First-principles data

Calculations on B4P3N in P-43m with GGA-PBE yield a conduction-band effective mass of 0.47 m_e. With GGA-PBEsol, we obtain for GaO3Sc in Cm a conduction-band effective mass of 0.41 m_e.